- gaseous NEt2, name: diethylaminyl radical: binary-encounter-Bethe (BEB) theory on G0W0 levels//ωB97X-D3(BJ) (remark: not checked against measurements) total electron impact ionisation cross-section at 70 eV 14.0 Å², total electron impact ionisation cross-section at 100 eV 13.6 Å², total electron impact ionisation cross-section at 200 eV 10.8 Å², total electron impact ionisation cross-section at 500 eV 6.32 Å², total electron impact ionisation cross-section at 1000 eV 3.83 Å²
- Al$_2$O$_3$ layer on the (001) surface of silicon, O atom (bonded to 1 Si at 1.58 Å and 1 Al at 1.77 Å with an angle of 148°; 3.0 Å from the defect's centre; 0.2 Å into the amorphous Al2O3 from the interface) at a Si dangling bond (backed by two Si and one O) with P in place of the Si (charge -2; 0.5 Å into the Si from the interface) in a stack: HSE06 ΔSCF (remark: atoms' shifts narrowly missed their lab check; one small model of the interface; includes a wider rearrangement of the stack; the defect has rebonded away from its first site) ΔE$_B$(O 1s) referenced to the average line position inside the a-Al$_2$O$_3$ layer without the defect -2.46 eV
- bare Si(001)-2×1 surface, reaction GeH3Cl(g) → GeH3* + Cl* (dissociative adsorption; the two halves go to facing atoms of two dimer rows) at whichever two nearby dimer atoms give the lowest path (bare Si and bare Si), 2.36 nm² simulation cell: r2SCAN+rVV10 (remark: this method missed its lab check on barriers; a state with two lone dangling bonds may have a lower, spin-polarized form; the saddle may be that of another motion) activation barrier relative to the adsorbed state 0.09 eV, overall barrier height, largest energy difference between any state and a later, higher one 0.09 eV
- aqueous-phase reaction of NH$_2$O⁻ with SiH(OH)$_2$-SiH$_3$ (Si cluster model) that breaks the Si-Si bond, 3 added explicit waters, c(etchant) = 1 mol/L, along the associative path: ωB97M-V/SMD//B3LYP-D4 (remark: this method missed its lab check) electronic energy of the product complex relative to the isolated reactants -181.2 kJ/mol
- F-decorated O vacancy near the SiO$_2$/Si(001) interface in model 2, 0.8 Å on the silicon side of interface no. 1: HSE06 (remark: one site in one model; the passivant doesn't stay bonded at the defect; not checked against measurements) binding energy of F relative to a free F atom (positive if bound), charge state 0 before and after binding 3.72 eV
- Ge dangling bond backed by two Si and one Ge near the interface of SiO$_2$ on relaxed Si$_{0.25}$Ge$_{0.75}$(001), 0.9 Å into the Si0.25Ge0.75 from interface 1, total charge 0, reaction: Ge-H + H2O → Ge-OH + H2: r2SCAN+rVV10 (remark: one path at one site in one model; an end point may not be fully relaxed; the reactants have a lower arrangement; not checked against measurements) energy of the initial state with respect to a lone neutral passivated site and a free H$_2$O molecule -0.38 eV
- pristine m-HfO$_2$($\bar{1}$11) surface, band of the rock of CH3 bonded to N (mixed with the antisymmetric N-C stretch of CH3 bonded to N; the 3rd highest in wavenumber of 3 such; 5 modes per cell) at the reacting site after the step SiMe2(NMe2)2 → SiMe2(NMe2)* + NMe2*, slab model with a cell area of 1.3 nm²: PBEsol (remark: not checked against measurements; the product may have lower forms; rough, from few k-points) infrared band strength per cell, summed over the two in-plane axes 56 km/mol
- Ge(111), with one H on each top Ge atom, etch step (*Ge)GeH2F → *GeH + GeHF(g) (GeHF leaving), 1.25 nm² cell: HSE06-D3(BJ)//r2SCAN+rVV10 with a ωB97M-V cluster correction (remark: r2SCAN+rVV10 missed its lab check on barriers) activation energy barrier 1.78 eV, overall activation barrier including desorption (largest uphill energy difference from any state to a later one) 1.78 eV
- cobalt on Si sites in the tetragonal WSi$_2$(110) / Ti-terminated TiN(111) coincidence interface, areal solute density 1/0.71 nm⁻², commensurate 4:9 surface cells, θ = 0.2°, ε(TiN) = 1.2%, 0.4%: RPBE (remark: the same calculation in r2SCAN missed its lab check; an idealized interface, with no sites tried inside the TiN; the conductor would break within itself first) Δ(2γ_int) per solute atom in the Rice-Wang model, solute on the TiN fracture surface (negative = embrittling) 0.85 eV
- gas-phase ion-pair formation e⁻ + VCl3(OSiMe3) → VCl2(OSiMe3)⁺ + Cl⁻ + e⁻: ωB97M-V//ωB97X-D3(BJ) (remark: not checked against measurements) thermodynamic energy threshold E$_{thr}$ at 0 K 7.79 eV
- N at the coincidence interface of Cu(111) with Al-terminated wurtzite AlN(0001), one solute atom per 0.72 nm², matched at 13:9 surface cells, rotated by 13.9°, AlN strained by -2.2% and -2.2%: RPBE (remark: not checked against measurements; an idealized interface, with no sites tried inside the AlN) E$_{seg}$ at the most stable segregation site, relative to an interstitial site in bulk Cu (negative if bound) -1.62 eV
- oxygen vacancy with H added, close to the interface between Al$_2$O$_3$ and As-terminated In$_{0.5}$Ga$_{0.5}$As(001), in amorphous Al$_2$O$_3$, 5.2 Å from interface 1, where the upper (001) face of In$_{0.5}$Ga$_{0.5}$As, terminated by As, meets Al$_2$O$_3$: HSE06 (remark: one site in one model; shallow levels aren't counted) charge state stable throughout the band gap of In$_{0.5}$Ga$_{0.5}$As 1 e
- sapphire (alumina), Cl–Cl complex ($\mathrm{Cl_{O}}$–$\mathrm{Cl_{O}}$), charge +1, spin 1/2, about C1 symmetry, nucleus: O with 4 Al at 1.87 to 1.97 Å, 2.61 Å from the atom with the most spin: r2SCAN on HSE06 geometries (remark: this charge is never the stable one) eQV_zz/h at the ¹⁷O nucleus 2.07 MHz, local spin population from Voronoi analysis 0.096 electrons
- titanium disilicide in Fddd, no. 70, Sc-on-Si substitution, rich limits from the elemental reference phases or the onset of spontaneous vacancy formation, neglecting secondary compound phases: RPBE on r2SCAN geometries (remark: not checked against measurements) heat of solution of bulk scandium at the Ti-rich limit 0.37 eV, heat of solution of bulk scandium at the Si-rich limit 1.14 eV
- a-InGaZnO (In:Ga:Zn = 4:1:1), 12 O atoms (those within 4 Å of the defect) at an O vacancy holding one H (charge +1; as H on metal; the missing O was bonded to 3 In; nearest metals In at 2.1 Å, In at 2.3 Å, In at 2.5 Å, In at 3.1 Å and In at 3.2 Å): r²SCAN (remark: not checked against measurements; a learned potential made the glass; without the cell's charged background, about 0.2 eV higher per unit of positive charge) average initial-state O 1s BE shift vs. the same atoms in the defect-free cell 0.12 eV
- hydroxylated anatase TiO2(001), with 4.7 terminal OH per nm², N atom (in C11H24HfN3; bonded to 2 C and Hf; N-C 1.45 Å, N-Hf 2.08 Å) of reacted HfCp(NMe2)3 (turned into C11H24HfN3 (with H from the slab, on O)), coverage 0.78 per nm²: r2SCAN ΔSCF on r2SCAN+rVV10 geometries (remark: not checked against measurements; the real surface's full reconstruction is left out; other products may be lower) N 1s core-level shift (CLS) vs. N bonded to 2 C and Hf in gas-phase CpHf(NMe2)3, averaged over 3 such atoms -0.36 eV, initial state contribution to the N 1s XPS shift relative to N bonded to 2 C and Hf in HfCp(NMe2)3 vapour, mean of 3 such atoms 0.49 eV, relaxation contribution to the N 1s BE shift relative to N bonded to 2 C and Hf in the free HfCp(NMe2)3 molecule, a mean over 3 such atoms -0.85 eV